amorphous In-Ga-Zn oxide (In:Ga:Zn = 3:2:1), Ga atom (bonded to 5 O; 3.38 Å from the defect) at an O vacancy (charge +2; the missing O was bonded to 3 In and 1 Zn; nearest metals In at 2.3 Å, In at 2.3 Å, Zn at 2.5 Å, In at 2.5 Å and Ga at 3.4 Å) by r2SCAN (remark: such values missed their lab check; a learned potential made the glass; includes a lasting rearrangement of the glass) => quadrupole coupling C_Q of ⁷¹Ga -12.9 MHz, field-gradient asymmetry η 0.80
amorphous Ga2O3, Ga atom (bonded to 5 O at 1.86 to 2.15 Å), defect-free, quenched sample 6 by r2SCAN (remark: such values missed their lab check; a learned potential made the glass) => quadrupole coupling C_Q of ⁷¹Ga -20.7 MHz, field-gradient asymmetry η 0.27